{"formula": "the Σ13 (320)[001] symmetric tilt grain boundary in fcc Cu", "xc": "r²SCAN", "remark": "this method missed its lab check", "grain boundary energy [J/m²]": 0.842, "excess volume per area [Å]": 0.23}
{"formula": "Σ79 (10 7 3)[-111] symmetric tilt grain boundary in bcc W", "xc": "GGA-PBEsol", "remark": "the same calculation in r2SCAN missed its lab check", "grain boundary energy [J/m²]": 2.635}
{"formula": "Σ7 (321)[-111] symmetric tilt grain boundary in bcc Mo", "xc": "RPBE", "remark": "the same calculation in r2SCAN missed its lab check", "grain boundary energy [J/m²]": 1.777}
{"formula": "the Σ7 (111) twist grain boundary in fluorite CoSi2", "xc": "RPBE", "remark": "not checked against measurements; may include another fault beside the boundary; a lower structure may exist", "grain boundary energy [J/m²]": 0.973}